{"compound": "formation of [Ge(C7H5O3)(OH)3(H2O)] from [Ge(OH)4] and C7H6O3 in aqueous solution", "system": "ligand, in any protonation state: salicylate", "method": "r2SCAN-D4/SMD//B3LYP-D4 with no outer waters", "remark": "not checked against measurements, and ωB97M-V/SMD's mean absolute error on binding constants is 9.3 log units", "log K at 25 °C": -4.6}
{"compound": "aqueous complex formation ([TiO(H2O)5]^2+ + C6H6O3 = [Ti(C6H5O3)(OH)(H2O)3]^2+ + 2 H2O)", "system": "ligand, in any protonation state: maltolate", "method": "LC-ωPBE-D3(BJ)/SMD//B3LYP-D4 with no outer waters", "remark": "not checked against measurements, and ωB97M-V/SMD's mean absolute error on binding constants is 9.3 log units", "log K at 25 °C": 2.5}